Calculated properties

When a Ga atom (bonded to 4 O; 3.44 Å from the defect) at an O vacancy holding two H (charge +2; as one H on metal and a hydroxyl; the missing O was bonded to 1 In, 1 Ga and 1 Zn; nearest metals Ga at 1.8 Å, In at 2.4 Å, Zn at 2.5 Å, Zn at 3.0 Å and Ga at 3.6 Å) in InGaZnO4 (amorphous) is calculated with r2SCAN meta-GGA (remark: such values missed their lab check; a learned potential made the glass), the ⁷¹Ga quadrupole coupling constant (C_Q) is -13.7 MHz and the asymmetry ηQ of the quadrupole coupling tensor is 0.82.